Calculated properties

Calculations on Ag₂Cl₆CuZn [#1] with DFT (r2SCAN) yield an effective mass of electrons at an angle of 3° to the normal of the (100) plane of 3.6 mₑ, an electron effective mass me* (6° off the b-axis) of 4.9 mₑ and an electron mass 16° off the ab-plane normal of 22 mₑ. With DFT (r2SCAN), we obtain for Ba₂GaO₆Sb [#225] an energy separation between the two highest valence bands of 0.00 eV. Calculations on PtSc₆Zn₃ [#11] with DFT (r2SCAN) yield a bandgap calculated with spin–orbit coupling (SOC) of 0.00 eV. Calculations on S₄SiYb₂ [#11] with DFT (r2SCAN) yield a mass per unit volume of 5.52 g/cm³. Calculations on LiCeOSe [P4/nmm] with DFT (r2SCAN) yield a shortest Ce–O bond length of 2.35 Å and a shortest Li–Se bond length of 2.55 Å. With DFT (r2SCAN), we obtain for LaMn2Ni3 [P6/mmm] a reflectance at a wavelength of 450 nm of 51 %, a reflectance at a wavelength of 550 nm of 54 %, a reflectance at a wavelength of 633 nm of 58 % and a reflectance at a wavelength of 650 nm of 58 %. Calculations on ordered Ba₀.₅Sr₀.₅ZnSn₀.₅Si₀.₅ [#156] with DFT (r2SCAN) yield a shear modulus G of 32.1 GPa, a Young's modulus of 78.1 GPa, a Poisson's coefficient ν of 0.22, a mass per unit volume of 5.02 g/cm³, a bulk modulus B of 44.7 GPa and a universal elastic anisotropy index of 0.28. With DFT (r2SCAN), we obtain for As₄Pt₃RhSr₂ [#115] an interband ε2 at 3 eV of 8.2 and an interband ε2 at 5 eV of 6.6. With r²SCAN+rVV10, we obtain for Tl2HgPuS4 [P2/m] a shortest Pu–S bond length of 2.70 Å, a shortest Hg–S bond length of 2.72 Å and a shortest Tl–S bond length of 3.08 Å. Calculations on La₂PaRb₂Se₆ [#12] with hybrid DFT (HSE06) yield a calculated direct band gap of 2.20 eV. With r²SCAN+rVV10, we obtain for GeI₆Pu [#12] a ⟨V_Bader⟩(Pu) of 21.1 Å3, a ⟨V_Bader⟩(Ge) of 18.9 Å3 and a ⟨V_Bader⟩(I) of 46.7 Å3. With r²SCAN+rVV10, we obtain for Li2CaCeBr8 [P-1] an EFG Vzz (Li) of 0.067 ×10²¹ V/m², a quadrupole asymmetry parameter for lithium of 0.62, a Li quadrupolar coupling constant CQ (absolute value) of 0.065 MHz, a maximum lithium nuclear quadrupole resonance (NQR) frequency of 0.034 MHz, an EFG Vzz (Ca) of -2.05 ×10²¹ V/m² and a quadrupole asymmetry parameter for calcium of 0.70.